[binary-encounter-Bethe (BEB) theory on Hartree-Fock orbitals with an ωB97M-V threshold] gaseous RuEt(CO), name: carbonyl(ethyl)ruthenium (remark: not checked against measurements; Hartree-Fock's electronic state may differ from DFT's): σ_max (total electron-impact ionization) = 14.5 Å², energy of the electron-impact ionisation cross-section maximum = 78 eV
[binary-encounter-Bethe (BEB) theory on Hartree-Fock orbitals with an ωB97M-V threshold] gaseous Cu(acac)(N2), name: (acetylacetonato)(dinitrogen)copper (remark: not checked against measurements; Hartree-Fock's electronic state may differ from DFT's): σ_max (total electron-impact ionization) = 18.7 Å², energy of the electron-impact ionisation cross-section maximum = 95 eV
[binary-encounter-Bethe (BEB) theory on Hartree-Fock orbitals with an ωB97M-V threshold] gaseous ScFCl2, name: dichlorofluoroscandium (remark: not checked against measurements; Hartree-Fock's electronic state may differ from DFT's): σ_max (total electron-impact ionization) = 9.91 Å², energy of the electron-impact ionisation cross-section maximum = 78 eV
[binary-encounter-Bethe (BEB) theory on Hartree-Fock orbitals with an ωB97M-V threshold] gaseous Fe(OH)(Me-amd), name: (N,N'-dimethylacetamidinato)(hydroxo)iron (remark: not checked against measurements; Hartree-Fock's electronic state may differ from DFT's): σ_max (total electron-impact ionization) = 18.5 Å², energy of the electron-impact ionisation cross-section maximum = 85 eV
[binary-encounter-Bethe (BEB) theory on Hartree-Fock orbitals with an ωB97M-V threshold] gaseous AlF3, name: aluminium trifluoride (remark: not checked against measurements; its ionization threshold is unsure): σ_max (total electron-impact ionization) = 4.90 Å², energy of the electron-impact ionisation cross-section maximum = 117 eV
[binary-encounter-Bethe (BEB) theory on Hartree-Fock orbitals with an ωB97M-V threshold] gaseous ReH2, name: rhenium dihydride (remark: not checked against measurements; Hartree-Fock's electronic state may differ from DFT's; a ground state's spin is unsure): σ_max (total electron-impact ionization) = 6.43 Å², energy of the electron-impact ionisation cross-section maximum = 64 eV
[binary-encounter-Bethe (BEB) theory on Hartree-Fock orbitals with an ωB97M-V threshold] gaseous IrF3, name: iridium trifluoride (remark: not checked against measurements; Hartree-Fock's electronic state may differ from DFT's): σ_max (total electron-impact ionization) = 7.19 Å², energy of the electron-impact ionisation cross-section maximum = 112 eV
[binary-encounter-Bethe (BEB) theory on Hartree-Fock orbitals with an ωB97M-V threshold] gaseous Au(C2H4), name: (ethylene)gold (remark: not checked against measurements; Hartree-Fock's electronic state may differ from DFT's): σ_max (total electron-impact ionization) = 11.4 Å², energy of the electron-impact ionisation cross-section maximum = 72 eV
[binary-encounter-Bethe (BEB) theory on Hartree-Fock orbitals with an ωB97M-V threshold] gaseous RuI, name: ruthenium monoiodide (remark: not checked against measurements; Hartree-Fock's electronic state may differ from DFT's): σ_max (total electron-impact ionization) = 11.7 Å², energy of the electron-impact ionisation cross-section maximum = 55 eV
[binary-encounter-Bethe (BEB) theory on Hartree-Fock orbitals with an ωB97M-V threshold] gaseous Fe(C2H4)(CO)4, name: tetracarbonyl(ethylene)iron (remark: not checked against measurements; its ionization threshold is unsure; Hartree-Fock's electronic state may differ from DFT's): σ_max (total electron-impact ionization) = 17.5 Å², energy of the electron-impact ionisation cross-section maximum = 98 eV
[binary-encounter-Bethe (BEB) theory on Hartree-Fock orbitals with an ωB97M-V threshold] gaseous TaF2(OH), name: difluoro(hydroxo)tantalum (remark: not checked against measurements; Hartree-Fock's electronic state may differ from DFT's): σ_max (total electron-impact ionization) = 7.99 Å², energy of the electron-impact ionisation cross-section maximum = 92 eV
[binary-encounter-Bethe (BEB) theory on Hartree-Fock orbitals with an ωB97M-V threshold] gaseous Ru(chd), name: (1,3-cyclohexadiene)ruthenium (remark: not checked against measurements; Hartree-Fock's electronic state may differ from DFT's): σ_max (total electron-impact ionization) = 22.4 Å², energy of the electron-impact ionisation cross-section maximum = 70 eV